According to DFT-HSE06, the yttrium-nitrogen pair (Y_Zr–N_O) in monoclinic ZrO2 (charge +3, spin 1/2, on the O site with 3 Zr at a mean 2.09 Å, about C1 symmetry, nucleus: Zr with 7 O at 2.02 to 2.35 Å, 3.15 Å from the atom with the most spin) (remark: the isotropic part lacks core polarization) has an axial ⁹¹Zr hyperfine coupling b (A∥ = a + 2b) of -2.22 MHz.